First-principles data

formula; space group; case; method; remark; result
intermetallic In8GaBi2; Immm; -; r2SCAN; -; formation energy 0.03 eV atom⁻¹
(311) L12 Ni3Si surface; -; 5.2 Å thick layer; HSE06; -; workfunction 4.60 eV
(110) intermetallic TaNbMoMn surface; F-43m; 11.0 Å thick layer; r2SCAN; -; surface formation energy 2.46 J m⁻²
(110) Pb3S2Br2 surface; C2/m; 8.0 Å thick layer; sX-LDA; doubtful: it includes the strain energy of another functional's geometry; surface formation energy 0.30 J m⁻²
Au5Zn2; C2/c; (110) surface, 9.1 Å film; r2SCAN; -; density of states within about 0.2 eV of the Fermi energy 0.287 states/eV per atom
TiV; P4/nmm; Hf substituting for Ti, 1 in 16; rev-vdW-DF2; doubtful: it includes the strain energy of another functional's geometry; energy of substitution 0.17 eV
AuNaS2O8; P21/c; S_i^0, 48-atom host supercell; HSE06; -; maximum atomic displacement in the host lattice 1.116 angstrom
SbAsTe3; C2/m; Pb_Sb, 1/6 substitution; rVV10; -; energy of substitution -0.16 eV
InCrO3 (indium chromium oxide); R-3; (0001) slab, 9.4 Å thick layer; r2SCAN; -; magnetic moment per atom 0.60 μB/atom
Heusler ScPd2Al; Fm-3m; (110) surface, 4.5 Å film; PET-MAD-S 1.6 (machine-learned potential); -; surface formation energy 1.35 J m⁻²
intermetallic CoSn2; I4/mcm; Ni_Sn, Ni doping level: 6.25%; HSE03; -; density of states within about 0.4 eV of the Fermi energy 0.427 states/eV per atom
Cu3Nb2O8 (copper niobium oxide); P-1; -; HSE06; not the ground state; average volume per atom 11.6 A^3/atom
Ti6CSb2; Fm-3m; -; r2SCAN; -; average volume per atom 16.1 A^3/atom
Al4GaN2P3; I-4m2; Zn_Al (site 1 of 2), 1/20 substitution; PBEsol; doubtful; "net spin magnetic moment per cell 0.359 Bohr magnetons; highest spin magnetic moment among all atomic sites 0.034 Bohr magnetons"
RbCsAu4P2 (rubidium cesium gold phosphide); F222; -; PBEsol+SOC; -; calculated band gap 1.09 eV
Al4GaAs2Sb3; Cm; -; MACE-MPA-0 (machine-learned potential); -; bulk modulus K 58 GPa